First-principles data

formula & space group & method & remark & CBM effective mass [m_e] \\
\hline
ordered Cd$_{0.4}$Hg$_{0.4}$Zn$_{0.2}$S & #160 & r2SCAN+D4 & - & 0.09 \\
Rb$_2$MnI$_4$ & #139 & PBEsol & - & 2.57 \\
LiLaTe$_2$ & #164 & r2SCAN & - & 0.58 \\
In$_2$Ga$_4$SbP$_5$ & #8 & AK13 & - & 0.17 \\
TiSb$_2$O$_6$F$_2$ & #147 & rVV10 & - & 0.54 \\
Cs2HfSe3 & Cmcm & PBEsol & - & 0.49 \\
K$_2$Ba$_2$GaBO$_6$ & #8 & HLE16 & - & 0.95 \\
BaSr3Mg2P4 & Cm & r2SCAN+D3(BJ) & - & 0.44 \\
Mg$_2$ScNbO$_6$ & #146 & WC & - & 2.08 \\
La$_4$O$_4$TeS & #65 & r2SCAN+rVV10 & - & 0.74 \\
ordered Cs$_{0.5}$Rb$_{1.5}$Te$_{0.5}$Se$_{0.5}$ & #24 & N12 & - & 0.32 \\
H2HgF4 & C2/m & r2SCAN & - & 0.64 \\
Mg$_6$HfO$_8$ & #225 & TASK & - & 1.55 \\
ordered ZnTe$_{0.25}$Se$_{0.75}$ & #215 & PBEsol & - & 0.09 \\
NaICl & #1 & AM05 & doubtful & 0.77 \\
ordered RbAgSe$_{0.5}$Te$_{0.5}$ & #187 & HSE06 & - & 0.14 \\